{"compound": "La4N3F3", "space_group": "P2/m", "method": "LDA", "electron effective mass m* [m_e]": 0.57}
{"compound": "ordered In0.5Ga0.5Sb", "space_group": "P3m1", "system": "at 3 GPa", "method": "PBEsol", "lowest ω_opt(Γ) (< 0 if imaginary) [cm^-1]": 22.01}
{"compound": "NbSTe", "space_group": "P63mc", "method": "PBEsol", "remark": "doubtful: it includes the strain energy of another functional's geometry", "ΔEf [eV atom⁻¹]": -0.79}
{"compound": "ordered InP0.5As0.5", "space_group": "P3m1", "method": "PBE+D4", "volume per atom [A^3/atom]": 27.0}
{"compound": "ordered InSe0.5S0.5", "space_group": "P-3m1", "method": "MACE-MPA-0+D3(BJ) (machine-learned potential)", "volume per atom [A^3/atom]": 28.8}
{"compound": "NaSb3O9", "space_group": "P6/mmm", "system": "ε_biax = +2% in the (0001) plane, all other strains zero", "method": "PBE", "⟨dNN⟩ [Å]": 2.053, "smallest first-neighbour distance of sodium [Å]": 2.665, "d_max from Na to its first coordination shell [Å]": 2.665}
{"compound": "YAl2N3", "space_group": "P21/m", "method": "r2SCAN+SOC", "volume per atom [A^3/atom]": 10.8}
{"compound": "Lu4HfO4Se4", "space_group": "C2/m", "method": "MACE-MPA-0 (machine-learned potential)", "volume per atom [A^3/atom]": 18.8}